Computed values

Q: What does DFT-r2SCAN give for Cu₃NiSe₄ (#215)?
A: The mean Bader basin volume (Cu) is 14.2 Å³, the mean Bader basin volume (Ni) is 13.4 Å³ and the mean Bader basin volume (Se) is 25.8 Å³.

Task: estimate the r2SCAN+U result for Fe₂Ti₃V(PO₄)₆ (#1).
Answer: mean Bader basin volume (Fe) 11.2 Å³, mean Bader basin volume (Ti) 7.2 Å³, mean Bader basin volume (V) 7.8 Å³, mean Bader basin volume (P) 2.8 Å³ and mean Bader basin volume (O) 15.3 Å³

Task: estimate the r2SCAN+rVV10 result for Sr₂RhPd₃Bi₄ (#115).
Answer: mean Bader basin volume (Sr) 20.4 Å³, mean Bader basin volume (Rh) 23.6 Å³, mean Bader basin volume (Pd) 23.7 Å³ and mean Bader basin volume (Bi) 28.2 Å³

Task: estimate the DFT-r2SCAN result for AuZnAl (Fddd).
Answer: mean Bader basin volume (Au) 31.2 Å³, mean Bader basin volume (Zn) 14.9 Å³ and mean Bader basin volume (Al) 8.3 Å³

Q: What does r2SCAN+rVV10 give for Rb₂Ag₂ZrSe₂S₂ (#5)?
A: The mean Bader basin volume (Rb) is 28.6 Å³, the mean Bader basin volume (Ag) is 22.7 Å³, the mean Bader basin volume (Zr) is 14.3 Å³, the mean Bader basin volume (Se) is 36.3 Å³ and the mean Bader basin volume (S) is 32.0 Å³.

Task: estimate the DFT-r2SCAN result for Mn₃Ni (#59).
Answer: mean Bader basin volume (Mn) 12.6 Å³ and mean Bader basin volume (Ni) 14.5 Å³

Q: What does DFT-r2SCAN give for Mn₃Ga₂Al (#65)?
A: The mean Bader basin volume (Mn) is 13.5 Å³, the mean Bader basin volume (Ga) is 16.4 Å³ and the mean Bader basin volume (Al) is 10.9 Å³.

Q: What does DFT-r2SCAN give for LaAg₂InF₈ (#10)?
A: The mean Bader basin volume (Ag) is 19.2 Å³, the mean Bader basin volume (La) is 17.9 Å³, the mean Bader basin volume (In) is 11.2 Å³ and the mean Bader basin volume (F) is 13.4 Å³.